DFT results

crystal & symmetry & case & method & remark & result \\
\hline
α-cristobalite SiO2(101) with 4.9 single silanols per nm² & - & band of the Si-O stretch of OH bonded to Si (mixed with the motion of the slab's own bonds; the higher in wavenumber of 2 such; one mode per cell) at the reacting site after the step O-Ru(C5H5)* + H2O → O-Ru(OH)* + CpH (earlier: RuCp2 binds at O-H and loses Cp as CpH), 1.6 nm² cell & r2SCAN+rVV10 & the product may have lower forms & d$_{avg}$ of the bonds involved in the stretching mode 1.593 Å; longitudinal Cartesian force constant between the bonded atoms 31.9 eV/Å²; participation of the named motion in the band 69 % \\
3C-SiC & F-43m & Cu on Si's site, net spin 2 μB at charge -1 and 1 μB at charge -2 & HSE06 & the spin is unsure; such barriers missed their lab check, and real ones can be far lower & Marcus barrier for electron capture in charge state -1 0.00 eV \\
rutile-phase TiO$_2$ containing 2 Ga and 1 Mo in place of Ti atoms per 16 formula units & - & most stable configuration found, relaxed to zero stress, Fmm2, undistorted rutile axes a ≤ b, single-domain at 0 K, fixed strain & LDA & the same calculation in r2SCAN+rVV10 missed its lab check; functionals disagree on whether it's polar; the cell is polar, so this may be a frozen ferroelectric's response; undoped rutile TiO2 comes out much too soft & average static dielectric constant 351; static ε$_r$ (E ∥ a) 418; static relative permittivity along the b axis 418; static dielectric constant along c 217 \\
m-HfO$_2$ & - & niobium substituting for hafnium (Nb$_\text{Hf}$), charge 0, spin 1/2, about C1 symmetry, nucleus: Hf with 7 O at 2.05 to 2.25 Å, 3.45 Å from the atom with the most spin & r2SCAN on HSE06 geometries & - & Voronoi spin population of the atom 0.006 electrons \\
B diffusion into the stepped Rh(211) surface & - & 1.4 B atoms per nm², from the lowest-energy adsorption site to the lowest-energy subsurface site at depth ≤ 2.15 Å & RPBE + harmonic transition-state theory on rescaled rev-vdW-DF2 geometries and vibrations & not checked against measurements & rate constant at 200 °C expressed as log₁₀(k/s⁻¹) 2.3; rate constant at 300 °C expressed as log₁₀(k/s⁻¹) 4.2; rate constant at 400 °C expressed as log₁₀(k/s⁻¹) 5.5 \\
α-Al$_2$O$_3$(0001) hydroxylated to 15.3 bridging OH/nm² & - & reaction O-H* + In(acac)3 → O-In(acac)2* + Hacac (first ligand exchange), simulation cell of area 1.37 nm² & r2SCAN+rVV10 & crowded by its periodic images; so low a frequency is only rough & TS imaginary frequency (lower bound) 99 cm^-1 \\
β-Ga2O3 & C2/m & Al on Ga's site next to Ti on Ga's site, charge 0, spin 1/2, on the Ga site with 6 O at a mean 2.00 Å and the Ga site with 6 O at a mean 2.00 Å, about C1 symmetry, nucleus: Ti with 6 O at 1.96 to 2.15 Å, part of the defect and with the most spin & HSE06 & - & Voronoi spin population of the atom 0.904 electrons; s-projected spin magnetization within the atom's PAW sphere 0.007 electrons; spin-up minus spin-down p occupation in the atom's PAW sphere 0.007 electrons; d-projected spin magnetization within the atom's PAW sphere 0.871 electrons \\
Pd & Fm$\bar{3}$m & helium in an interstitial position (He$_\text{i}$), lowest-energy site, relative to He gas & RPBE on rescaled r2SCAN geometries & not checked against measurements; run without spin, though r2SCAN would give the crystal moments & E$_{sol}$ (no ZPE) 3.71 eV; solution energy E$_{sol}$ with r²SCAN ZPE 3.79 eV \\
amorphous 2:1:2 indium-gallium-zinc oxide & - & H atom (neighbours In at 1.80 Å (which has 5 O), In at 1.96 Å (5 O); nearest O at 2.47 and 2.48 Å) at an O vacancy with one H 3.5 Å away (charge -1; as H on metal; the missing O was bonded to 2 In and 1 Zn; the metals nearest to the vacant site are In at 1.6 Å, Zn at 1.7 Å, Zn at 1.8 Å, In at 3.6 Å and Zn at 4.0 Å) & LAK on r2SCAN geometries & such values missed their lab check, which had only other elements; a learned potential made the glass; metals trap two of the electrons, and in HSE06 such forms are almost never as stable as charge +1 & NQCC C_Q for ²H 0.079 MHz; quadrupolar asymmetry parameter η$_Q$ 0.02 \\
Ga/Cl/Si(100)-(2×1) (single Ga adatom, one Cl per dimer atom) & - & - & r2SCAN+rVV10 & this method missed its lab check on barriers; may depend on the cell and k-mesh & ΔE$_{hop}$, easy direction 0.397 eV \\
the reaction Ru(cymene)(tmm)* → Ru(cyclo[C(C(CH3)2)CHCHC(CH3)CHCH])(tmm)* + H* on Ru(0001) precovered with 1.9 tmm per nm² & - & 1.59 nm² cell, cymene: p-cymene, tmm: trimethylenemethane & optB88-vdW//rev-vdW-DF2 & the same calculation in rev-vdW-DF2 missed its lab check on clean surfaces' barriers; the barrier may be too high, as the path starts above the reactants' lowest state; it binds differently on the clean surface & coverage-induced shift of the transition-state energy from its clean-surface value, both relative to the gas phase 1.58 eV \\
otherwise H-saturated Ge(110) surface & - & band of the Ge-H stretch of GeH bonded to three Ge (2 modes per cell) beside the reacting site before the step B2H6(g) → BH3* + BH3(g) (at two bonded surface atoms (bare Ge and bare Ge)), simulation cell of 1.4 nm² & r2SCAN+rVV10 & - & d$_{avg}$ of the bonds involved in the stretching mode 1.547 Å; longitudinal Cartesian force constant between the bonded atoms 14.6 eV/Å² \\
atomic I adsorbed on Ru/Si-terminated CsCl-type RuSi(110) precovered with 12.3 F per nm² & - & 0.97 nm² cell & rev-vdW-DF2 & the surface itself rearranges; the layer rearranges into a lower form than its reference; the layer has a lower arrangement that the search missed; may include a further rebuilding of the surface & d$_{min}$(I–Si), adsorbate I to surface Si 2.67 Å; d$_{min}$(I–Ru), adsorbate I to surface Ru 2.77 Å \\
(0001)-oriented β-Si$_3$N$_4$ with 6.0 NH$_2$ and 6.0 NH surface species per nm² & - & band of the antisymmetric Si-N stretch of NH bonded to two Si (one mode per cell) at the reacting site after the step N-H* + SiCl4 → N-SiCl3* + HCl, simulation cell of 1.5 nm² & r2SCAN+rVV10 & not checked against measurements; the product may have lower forms & absolute IR intensity A per cell (E-field perpendicular to the surface) 100 km/mol \\
monoclinic ZrO2(010) between TiN(001) electrodes with 5.5 more O per nm² & - & O atom (bonded to 3 Zr at 2.02 to 2.12 Å; 3.5 Å from the defect's centre; 4.2 Å into the monoclinic ZrO2(010) from the electrode's outer plane) at interstitial F (2.1 Å into the monoclinic ZrO2(010) from the electrode's outer plane) in a stack & PBEsol ΔSCF on r2SCAN geometries & atoms' shifts narrowly missed their lab check; one small model of the interface; includes a wider rearrangement of the stack; the oxide's binding energies are probably too high & O 1s CEBE (zero at E$_F$, scale calibrated to one measured line) 530.43 eV \\
SrTiO$_3$ in the perovskite structure with 4 Bi and 4 Sc substituting for Sr and Ti, respectively, per 8 f.u. & - & single SQS, fully relaxed, space group Cc, pseudocubic a ≤ b ≤ c & PBEsol & the same calculation in PBEsol on the r2SCAN+rVV10 structure missed its lab check & a-axis high-frequency permittivity ε$_∞$ 5.84; relative permittivity at optical frequencies for E ∥ b 5.71; optical-frequency dielectric constant for E ∥ c 5.71 \\